Simulation summary

| Compound | Space group | Method | Result |
|---|---|---|---|
| Co3InSc2 | P63/mmc | DFT-r2SCAN | transverse elastic wave velocity in the polycrystal 2.213 km/s; elastic-constant Debye temperature TD 295.1 K |
| Se8Sn3Ta | P-3m1 | r2SCAN+D3(BJ) | calculated density 6.409 g/cm^3; average nearest-neighbor distance ⟨dNN⟩ 2.679 Å; lattice parameter along the a axis 3.745 Å; cell length c 24.94 Å; Se-site bond length averaged over the 3 nearest neighbours 2.679 Å |
| Ni3Te4 | R-3m | r2SCAN-L | calculated band gap Eg 0.00 eV |
| MnO8Zn6 | Fm-3m | DFT-PBEsol | mean atomic volume 10.1 Å3/atom |